Computed values

Compound & System & Theory & Remark & Result \\
\hline
adsorbate-free W (110) facet & Zr atom (in C8H23N4Zr; bonded to H and 4 N, and to 2 W of the surface) of reacted Zr(NMe2)4 (split into C8H23N4Zr (on W) and H (on W)), θ = 0.88 nm⁻² & r2SCAN+rVV10 & other products may be lower & Zr-H bond distance 2.00 Å; distance from Zr to its nearest bonded N neighbour 2.09 Å; longest Zr–N bond length 2.50 Å; distance from Zr to the nearest surface W atom 2.94 Å; longest Zr–W bond length to the surface 3.58 Å; z − z(top heavy atom of the adsorbate-free surface) 2.6 Å \\
α-cristobalite SiO$_2$(101) surface with 4.9 single silanol groups per nm² & Zr atom (in C7H12NZr; bonded to H, N and 5 C, and to O of the surface) of the adsorbed product of the step O-Zr(C5H5)(NMe2)2* → O-ZrH(C5H5)(NMe2)* + MeN=CH2 (earlier: ZrCp(NMe2)3 binds at O-H and loses NMe2 as HNMe2), θ = 0.61 nm⁻² & r2SCAN+rVV10 & the product may have lower forms & Zr-H bond distance 1.92 Å; Zr-N bond distance 2.02 Å; distance from Zr to its nearest bonded C neighbour 2.49 Å; longest Zr–C bond length 2.53 Å; length of the Zr-O bond to the substrate 1.98 Å; z − z(top heavy atom of the adsorbate-free surface) 1.5 Å \\